monoclinic La6Ru3Te (P2_1/m, monoclinic); r²SCAN; NN La–Ru separation 2.60 angstrom; NN La–Te separation 3.38 angstrom
orthorhombic Na2CdBr4 (Cmmm, orthorhombic); r2SCAN+rVV10; NN Cd–Br separation 2.79 angstrom; NN Na–Br separation 2.91 angstrom
orthorhombic TmZn2 (Imma, orthorhombic); r²SCAN; shortest Zn–Zn bond length 2.52 angstrom; NN Tm–Zn separation 2.99 angstrom
orthorhombic BiSb2Se4 (Cmcm, orthorhombic); r2SCAN+rVV10; NN Sb–Se separation 2.78 angstrom; NN Bi–Se separation 2.82 angstrom
monoclinic AgCO3 (C2/c, monoclinic); r²SCAN; NN C–O separation 1.27 angstrom; NN Ag–O separation 2.16 angstrom
La2CoN (Immm); r2SCAN+rVV10; NN Co–N separation 1.83 angstrom; NN La–N separation 2.52 angstrom
tetragonal Hf10AgSb5 (I422, tetragonal); r²SCAN; NN Ag–Sb separation 2.80 angstrom; shortest Hf–Hf bond length 2.80 angstrom; NN Hf–Sb separation 2.92 angstrom
tetragonal La4AsSe3 (I4/mmm, tetragonal); r2SCAN+rVV10; NN La–As separation 3.00 angstrom; NN La–Se separation 3.05 angstrom
trigonal BaSiTeO6 (P312, trigonal); r²SCAN; NN Si–O separation 1.81 angstrom; NN Te–O separation 1.93 angstrom; NN Ba–O separation 2.69 angstrom
rhombohedral KNa2ScI6 (R3, rhombohedral); r2SCAN+rVV10; NN Sc–I separation 2.90 angstrom; NN Na–I separation 3.10 angstrom; NN K–I separation 3.37 angstrom
orthorhombic Y2In3Ga3 (Pmmm, orthorhombic); r²SCAN; NN In–Ga separation 3.08 angstrom; NN Y–Ga separation 3.08 angstrom; shortest In–In bond length 3.11 angstrom
rhombohedral KPtO3 (R-3, rhombohedral); r²SCAN; NN Pt–O separation 1.99 angstrom; NN K–O separation 2.55 angstrom